{"compound": "tetragonal hafnium iridium silicide HfIr2Si2", "space_group": "No. 139", "system": "in the unit cell of HfNi2Si2", "method": "DFT-HSE06", "DOS near E_F (about ±0.2 eV) [states/eV per atom]": 0.227}
{"compound": "hexagonal magnesium mercury selenide MgHg2Se3", "space_group": "No. 186", "method": "DFT-PBEsol", "Voigt–Reuss–Hill shear modulus [GPa]": 13.34, "isotropic Young's modulus in the Voigt–Reuss–Hill (VRH) scheme [GPa]": 36.70, "C11 [GPa]": 69.14, "C12 [GPa]": 44.31, "C13 [GPa]": 35.34, "C33 [GPa]": 76.03}